* surface reaction Al(CH3CH(CH2)CH3)_ads → Al_ads + CH3CH(CH2)CH3_ads on Al/Ni-terminated NiAl(110): RPBE//rev-vdW-DF2 (remark: this method puts whole depositions too far uphill) reaction energy with each species adsorbed separately 1.66 eV
* surface-bound SiCl3N(CH3)2 on silicon-terminated tetragonal WSi2(112): detailed balance with unit sticking on optB88-vdW//rev-vdW-DF2 (remark: the same calculation in rev-vdW-DF2 missed its lab check on binding energies) log10 of the rate constant for desorption in s⁻¹ at 200 °C 8.1, log10 of the rate constant for desorption in s⁻¹ at 300 °C 9.9, log10 of the rate constant for desorption in s⁻¹ at 400 °C 11.1
* 4H-SiC, vacancy-mediated Sb diffusion on the Si sublattice, path: the lowest for long-range travel within one plane, charge +1: HSE06 (remark: a rival form or path lies close; the supercell may bias an open shell's anisotropy; not checked against measurements) dE_m/dε for in-plane biaxial strain, (001) plane (ε > 0 in tension) -344 meV/%, minimum strain derivative of the migration barrier over orientations, uniaxial stress along [100] (tensile strain positive) -200 meV/%, largest (most positive) strain coefficient of the migration energy among orientations, under uniaxial tension along [100] -28 meV/%
* two-atom system of uncharged Na and Fe in free space, lowest electronic state found, spin-unrestricted: scalar-relativistic r²SCAN ⟨S²⟩ value at R = 1.6 Å 3.90, ⟨S²⟩ value at R = 1.8 Å 3.92, ⟨S²⟩ value at R = 2 Å 3.95, ⟨S²⟩ value at R = 2.2 Å 3.99, ⟨S²⟩ value at R = 2.4 Å 4.03
* gas-phase electron-impact ion-pair formation e⁻ + (LiCl)2 → LiCl⁺ + LiCl⁻ + e⁻: r²SCAN-D4//ωB97X-D3(BJ) (remark: not checked against measurements) 0 K thermochemical limit for the reaction 11.17 eV
* amorphous In-Ga-Zn-O (In:Ga:Zn = 2:1:3), In atom (bonded to 6 O at 2.14 to 2.32 Å), defect-free, quenched sample 1: r²SCAN (remark: such values missed their lab check, which had only other elements; a learned potential made the glass) indium-115 quadrupolar coupling C_Q -158 MHz, quadrupolar asymmetry 0.30
* titanium carbide TiC in Fm-3m, random distribution of N on the C sublattice, 2.9 per 100 lattice sites, or 6% of the C sites: r²SCAN on PBEsol geometries approximate relative contribution of titanium to the PDOS at E_F 69 %, approximate relative contribution of carbon to the PDOS at E_F 30 %, approximate relative contribution of nitrogen to the PDOS at E_F 2 %
* amorphous In-Ga-Zn oxide (In:Ga:Zn = 4:1:1), In atom (with a share of the trapped electrons; neighbours O at 2.18, 2.19, 2.23 and 2.56 Å; nearest metal In at 2.95 Å; 1.73 Å from the defect) at an O vacancy holding one H (charge -1; as H on metal; the missing O was bonded to 2 In and 1 Ga; nearest metals In at 1.7 Å, In at 1.8 Å, In at 2.1 Å, In at 3.0 Å and In at 3.6 Å): r²SCAN ΔSCF (remark: not checked against measurements; a learned potential made the glass; it may ionize in a larger cell; metals trap two of the electrons, and in HSE06 such forms are almost never as stable as charge +1; without the cell's charged background, about 0.2 eV higher per unit of positive charge) In 3d core-level binding energy shift relative to the In average in the defect-free film -0.27 eV
* a-TiO2 with a surface OH coverage of 4.1 per nm², HfCl4 adsorbed on a full inhibitor layer of 3-hexyne (bound by hexyne + H* → C6H11*; 2.7 per nm²), 1.46 nm² cell, gas at 10 Pa: transition-state theory on r²SCAN+rVV10 (remark: not checked against measurements; one patch of a glass that a learned potential made; with estimated vibrations) log10 of the equilibrium site occupancy (fraction of sites) by the intact molecule at 250 °C, neglecting reactions 0.0
* bare Mo(110) versus methylated amorphous SiO2 (a model of SiOCH), with 2.8 Si-CH3 and 1.4 OH per nm², initial uptake of MoCl5 after the inhibitor 3-hexyne (100 Pa; a full layer wherever it stays), precursor at 10 Pa: transition-state theory on r²SCAN+rVV10 (no better than guessing on published processes) (remark: this method missed its lab check on sticking probabilities; first steps on ideal surfaces, not a film's selectivity; one patch of a glass that a learned potential made; the slab may have a lower form; this approach missed its lab check on selectivity; uptake on Mo(110) is rough) log10 of the ratio of the uptake rate on Mo(110) to that on SiOCH at 250 °C 3.3
* InMe3 adsorbed on bare GaAs(110), coverage 0.74 per nm², intact: rev-vdW-DF2//r²SCAN+rVV10 (remark: the same calculation in r2SCAN+rVV10 missed its lab check; partly dissociated, with a bond stretched by over 18%; at best metastable, as a reacted form is lower in r2SCAN+rVV10) energy of adsorption, negative when adsorption is favorable -1.20 eV
* diamond cubic Si, substitutional Cu dopant, charge -2, spin 1/2, about Cs symmetry, nucleus: Si with 4 Si at 2.36 Å, 7.54 Å from the atom with the most spin, mean of 2 alike: r²SCAN on HSE06 geometries Voronoi spin population of the atom 0.021 electrons
* gas-phase insertion transition state [SiH(CH3)3···SiH2]‡ leading to CH3Si(CH3)2SiH3, singlet path: ωB97X-D3(BJ) length of the breaking Si–H bond 1.70 Å, Si–H Mayer BO (bond being broken) 0.41, silicon–silicon separation in the developing bond 2.46 Å, Si-Si Mayer bond order (forming bond) 0.66, Si-H distance (forming bond) 1.64 Å, Mayer bond order of the forming Si-H bond 0.53
* ruthenium aluminum boride Ru3Al2B2 in Cmmm, r2SCAN structure, axes c < a < b: HSE06 + Boltzmann transport with a constant mean free path (remark: the same calculation in r2SCAN missed its lab check) apparent Hall density at T = 295 K based on the magnitude of the average R_H 6.15 ×10²² cm⁻³, Hall mobility at 295 K divided by the mean free path in nm 0.641 cm²/Vs
* amorphous In-Zn oxide (In:Zn = 5:1), O atom (bonded to 3 In; 3.49 Å from the defect) at an O vacancy (charge +2; the missing O was bonded to 3 In and 1 Zn; nearest metals Zn at 2.5 Å, In at 2.6 Å, In at 2.7 Å, In at 2.7 Å and In at 3.0 Å): HSE06 on r²SCAN geometries (remark: such values missed their lab check; a learned potential made the glass) ¹⁷O C_Q 4.14 MHz
* adsorbed molybdenum cluster of 2 atoms on clean monoclinic HfO2(-111), lowest form found, unreacted with the surface: rev-vdW-DF2 (remark: the same calculation in r2SCAN+rVV10 missed its lab check) excess energy per atom relative to the bulk metal 3.21 eV, average binding energy per atom of the supported cluster, free-atom reference (positive = bound) 3.55 eV
* bixbyite Y2O3, H–N complex (H_i–N_O), in its lowest form at each charge: r²SCAN (remark: the pair may not be bound; not checked against measurements) (0/3+) charge transition level above the VBM 0.42 eV, ∂(ε(+3/0) − E_VBM)/∂P -13 meV/GPa, pressure coefficient of E_C − ε(+3/0) 40 meV/GPa
* Pd7Ga3 intermetallic in C2/m, r2SCAN structure, axes b < c < a: HSE06 Fermi velocity averaged over the Fermi surface 7.10 ×10⁵ m/s
* zinc-blende CdS in F-43m, Sb-on-Cd substitution: HSE06 (remark: a charge may not be stable) zero-phonon line (ZPL) for electron capture at q = +2 1.61 eV, lattice relaxation energy for electron capture by the +2 charge state 0.53 eV, average phonon energy for electron capture in charge state +2 33 meV, lower bound to the Huang-Rhys S factor for electron capture at a centre in charge state +2 16.1, classical electron capture barrier ΔE_b (initial charge +2) 0.54 eV, peak photon energy emitted if electron capture by the +2 charge state is radiative 1.07 eV
* OH-covered wurtzite CoO(0001) (5.7 bridging OH/nm²) as a model for the native oxide on Co, reaction [C2H3O2]* + Ru(tmm)(CO)3 → [C2H3O2]Ru(tmm)(CO)2* + CO (Ru(tmm)(CO)3 = tricarbonyl(trimethylenemethane)ruthenium) at a full inhibitor layer of acetic acid (bound by AcOH + OH* → C2H3O2* + H2O; 5.7 per nm²), less one molecule per cell,, 1.40 nm² cell: optB88-vdW//r²SCAN+rVV10 (remark: not checked against measurements; an unconfirmed saddle; this method nearly closes the oxide's gap) energy of the transition state with respect to the separated reactants 1.96 eV, activation energy E_a referenced to the adsorbed state 2.83 eV
* amorphous In-Ga-Zn-O (In:Ga:Zn = 10:1:1), In atom (bonded to 5 O; 3.85 Å from the defect) at an O vacancy holding two H (charge +2; as one H on metal and a hydroxyl; the missing O was bonded to 3 In and 1 Zn; nearest metals In at 1.9 Å, In at 2.3 Å, Zn at 2.6 Å, In at 2.8 Å and In at 3.4 Å): r²SCAN (remark: not checked against measurements; a learned potential made the glass; without the cell's charged background, about 0.2 eV higher per unit of positive charge; with the core hole its sign may differ) initial-state indium 1s core-electron binding energy minus its mean value in the film without defects 0.04 eV, initial-state contribution to the In 1s binding energy shift, referenced to the same atom with no defect present 0.12 eV
* SiH3SiH2* → SiH3* + SiH2* on the Si-terminated ZrSi2(021) surface (c < a < b): RPBE//rev-vdW-DF2 E_TS − E_IS, with the adsorbed reactant as initial state 0.51 eV
* Si–N bond cleavage in Si(CH3)(NH2)2-NHSiH3 (a cluster model of SiCN) by F⁻ in aqueous solution, 3 further explicit waters, etchant at 1 mol/L, associative path: DLPNO-CCSD(T)/CBS//B3LYP-D4 plus ωB97M-V/SMD solvation (remark: this method missed its lab check; in ωB97M-V/SMD it lies below a neighboring minimum, so is no barrier from that side) Gibbs energy ΔG of the Si–N bond-breaking transition state TS3 at 25 °C referenced to infinitely separated reactants 79.3 kJ/mol
* a-GaZnO (Ga:Zn = 1:2), H atom (of a hydroxyl; nearest O at 0.971 and 2.26 Å; its O has Zn at 2.02 Å (which has 4 O), Zn at 2.05 Å (5 O)) at an O vacancy holding two H (charge +2; as one H on metal and a hydroxyl; the missing O was bonded to 1 Ga and 3 Zn; nearest metals Ga at 1.9 Å, Zn at 1.9 Å, Zn at 2.1 Å, Zn at 2.8 Å and Zn at 3.3 Å): LAK on r²SCAN geometries (remark: such values missed their lab check, which had only other elements; a learned potential made the glass) ²H quadrupolar coupling constant (C_Q) 0.287 MHz, quadrupolar asymmetry 0.01
* a-SiO2 with a surface OH coverage of 4.1 per nm², bis(cyclopentadienyl)ruthenium adsorbed on a full inhibitor layer of butylphosphonic acid (bound by BuPO3H2 + OH* → PC4H10O3* + H2O; 3.4 per nm²), 1.45 nm² cell: optB88-vdW//r²SCAN+rVV10 (remark: not checked against measurements; one patch of a glass that a learned potential made; the slab has a lower form) molecular adsorption energy, E(surface + molecule) − E(surface) − E(molecule) -1.03 eV
* dissociation of ClO⁻ into O⁻ and Cl in the gas phase: ωB97M-V//ωB97X-D3(BJ) (remark: not checked against measurements) ΔE_diss(0 K) 3.51 eV
* Rh(acac)(cod) adsorbed on Rh(111) precovered with 10.2 Si per nm², 1.57 nm² cell, acac: acetylacetonate, cod: 1,5-cyclooctadiene: rev-vdW-DF2 (remark: a bond is so stretched that an adsorbate may be little more than its pieces; an adsorbed state may be short-lived) shortest interfacial Rh–Si bond, adsorbate Rh to surface Si 2.30 Å, shortest interfacial O–Si bond, adsorbate O to surface Si 1.72 Å, shortest interfacial C–Si bond, adsorbate C to surface Si 2.00 Å, d_max(C-C) within the adsorbate 1.55 Å, r_max(C–O), adsorbate-internal bonds 1.46 Å, r_max(Rh–C), adsorbate-internal bonds 2.31 Å
* wurtzite-structure GaN containing 16.7 at.% zinc and 16.7 at.% hafnium relative to total cations, stress-free, one quasi-random Ga32Zn8Hf8N48 cell: r²SCAN (remark: the same calculation in r2SCAN+rVV10 missed its lab check) basal-plane high-frequency permittivity ε_∞,11, 3 ∥ c 5.89, high-frequency dielectric constant parallel to the c axis 6.08
* ZrO2, tetragonal, S.G. P42/nmc, 6.25% of cation sites occupied by Ge, clamped to the polar phase's (001) plane at +1% biaxial strain, in its own lowest orientation, one quasi-random Zr30Ge2O64 cell: LDA (remark: the same calculation in r2SCAN+rVV10 missed its lab check; the tetragonal cell is distorted, and is tetragonal only on average) energy above the polar Pca2_1 film -10.9 meV per formula unit
* hexagonal La2O3 in P-3m1, vacancy–Ti complex (V_La–Ti_La), in the lowest form on its migration path: HSE06 (remark: not checked against measurements) V_rel (q = -2, E_F = VBM) 1.2 Å^3, relaxation volume in charge state -2 with the Fermi level at the conduction band minimum -0.5 Å^3
* ferroelectric orthorhombic ZrO2, P-on-Zr substitution, in the growth that favours it most, with chemical potentials relative to the elements of 0 eV for P and -4.09 eV for Zr: r²SCAN with HSE06 band edges (remark: not checked against measurements) defect formation energy at the valence band maximum (q = +1) -0.44 eV, defect formation energy at the valence band maximum (q = 0) 3.31 eV, defect formation energy at the valence band maximum (q = -1) 6.28 eV, ΔH_f (E_F = E_VBM + E_g/2) 2.31 eV
* amorphous InGaZnO4 of low density (4.75 g/cm³), O atom (neighbours Zn at 1.96 Å (which has 4 O), Zn at 2.01 Å (4 O), Zn at 2.09 Å (4 O), In at 2.15 Å (3 O); 3.47 Å from the defect) at an O vacancy holding one H (charge 0; as H on metal; the missing O was bonded to 1 In, 1 Ga and 1 Zn; nearest metals In at 1.8 Å, Zn at 2.0 Å, Ga at 2.3 Å, In at 3.7 Å and Zn at 4.1 Å): r²SCAN (remark: a learned potential made the glass; this form is never the stable one in HSE06) s contribution to the local spin moment in the PAW sphere 0.010 electrons, p-projected spin density integrated over the atomic PAW sphere 0.088 electrons